Within PBEsol + Kubo-Greenwood, random substitution of aluminum by ruthenium in intermetallic Ru2Al3 (space group I4/mmm, No. 139) (Mott two-current model, 12.0 in every 100 lattice sites, equivalent to 20% of Al sites, spins initialized ferromagnetically, lattice vibrations neglected, direction-averaged) (remark: spin mixing could raise it; a cell changed shape, which a film might not allow) is found to have a residual resistivity ρ_0 of 252 uOhm cm and a residual resistivity per unit defect concentration of 21 μΩ cm per % of sites.

Within LDA + Kubo-Greenwood on PBEsol geometries, random substitution of titanium by rhodium in titanium silicide (TiSi2) (space group Fddd, No. 70) (concentration 9% on the titanium sublattice, 2.9 per 100 sites overall, frozen ions, orientationally averaged) is found to have a residual resistivity ρ_0 of 116 uOhm cm and a residual resistivity per unit defect concentration of 41 μΩ cm per % of sites.

the amorphous phase of Ru60Ta15N25 (melt-quench model, fixed atomic positions) was studied in LDA + Kubo-Greenwood on PBEsol geometries (remark: the same calculation in r2SCAN missed its lab check on glasses; its elements have begun to separate, so it may depend on the cell's size; a learned potential made the glass), where its residual resistivity ρ_0 equals 147 uOhm cm.

the amorphous phase of Co50W50 (melt-quenched, FM initial guess, clamped nuclei, spin channels combined in parallel) was studied in LDA + Kubo-Greenwood on PBEsol geometries (remark: the same calculation in PBEsol missed its lab check on glasses; spin mixing could raise it; a learned potential made the glass), where its residual resistivity ρ_0 equals 121 uOhm cm.